Computed values

[DFT (r2SCAN)] ThN, (001) film, about 13 Å thick, with Zr for the outermost Th: theoretical band gap = 0.00 eV
[DFT (r2SCAN)] Sr3Ca5 (R-3m), (11-20) surface, 6.0 Å thick: surface energy = 0.51 J/m2
[r2SCAN-L] TaNb3Al12 (P2/m), gallium replacing aluminum (Ga_Al) (site 1 of 6), 1 out of 24: density of states within about 0.4 eV of the Fermi level = 0.169 states/eV per atom
[DFT (r2SCAN)] In4GaAs2Sb3 (I-4m2), (100) surface, 4.4 Å thick: ionization energy = 4.85 eV
[PBEsol+D3] Ag2S3 (Fdd2), (100) surface, 12.0 Å film: ionization energy = 5.32 eV
[PET-OMAD-S (machine-learned potential)] MgHfSn2 (R-3m) (remark: without LO-TO splitting): top optical phonon = 252 cm-1
[hybrid DFT (HSE06)] Sr6Rh2Ag (P-31m), (11-20) surface, 7.4 Å film (remark: doubtful): density of states within about 0.2 eV of the Fermi level = 0.491 states/eV per atom
[DFT (r2SCAN)] BaSr2Fe2SnO9 (P-3m1): elastic constant C44 = 87.59 GPa, largest spin moment on one atom = 3.382 μB, Poisson's ratio (Hill average) = 0.258, longitudinal speed of sound in a polycrystal = 6.843 km/s, transverse speed of sound in a polycrystal = 3.906 km/s, elastic Debye temperature = 560.4 K
[hybrid DFT (HSE06)] MgAsP (Pna21) (remark: doubtful): hole mass (harmonic mean over directions) = 0.861 m_e
[HSE12s] Ta3TiC3Si (Cm): density of states within about 0.4 eV of the Fermi level = 0.262 states/eV per atom
[MACE-MPA-0 (machine-learned potential)] Sn6AsTe3S2 (C2/m): volume = 28.6 Å³/atom
[DFT (PBEsol)] ErSF (P4/nmm), (100) surface, 3.7 Å thick (remark: not the ground state): net moment = 1.00 μB/atom
[hybrid DFT (HSE06)] SnHg3Se4 (I-42m) (remark: doubtful: it includes the strain energy of another functional's geometry): energy of formation = -0.25 eV/atom
[WC] Ca2Cu4Zn3Al (P-4m2): density of states within about 0.4 eV of the Fermi level = 0.437 states/eV per atom
[DFT (PBEsol)] NpPd3 (Pm-3m), neutral Np vacancy, 32-atom cell: density of states within about 0.4 eV of the Fermi level = 1.801 states/eV per atom, spin polarisation near the Fermi level = 11.11 %, net spin moment of the cell = 2.719 μB, largest spin moment on one atom = 3.085 μB
[DFT (PBEsol)] α-RbN3 (I4/mcm): volume = 18.3 Å³/atom
[rSCAN] RhGa4 (P-42_1c) (remark: doubtful: it includes the strain energy of another functional's geometry): energy of formation = -0.32 eV/atom
[DFT (PBEsol)] ScCuSnS3 (Cmc2_1), neutral vacant sulfur site (Va_S) (next to 1 Cu, 2 Sc and 1 Sn), pure-element reservoirs, 36-atom supercell: defect formation energy = 2.91 eV
[HISS] Li2UBr6 (P-31c), sheet, 2 layers (remark: not the ground state; doubtful): theoretical band gap = 4.37 eV
[MACE-MPA-0 (machine-learned potential)] MgHfPd2 (Cmmm): volume = 17.5 Å³/atom
[optB88-vdW] LuScS2Br2 (Pmm2), two-dimensional structure, thickness 1 layer (remark: doubtful): mean electron mass = 0.96 m_e
[DFT (PBEsol)] Nb5Pt4Cu (P4/mmm): lowest optical phonon at the zone centre (negative if imaginary) = 48.52 cm⁻¹
[MACE-MPA-0 (machine-learned potential)] W3Al (Pm-3n), zinc replacing aluminum (Zn_Al), 1 out of 8: substitution energy = 1.03 eV
[BEEF-vdW] Hf2Nb4CN5 (P3m1), neutral antisite nitrogen on the carbon sublattice (N_C), supercell of 48 atoms: density of states within about 0.4 eV of the Fermi level = 0.313 states/eV per atom